Simulation summary

Formula	Space group	Method	Energy of mixing from Mg2ZnO3 and Cd2ZnO3 in the C2/m structure [meV/atom]
MgCdZnO₃	C2/m	GGA-PBEsol	43.74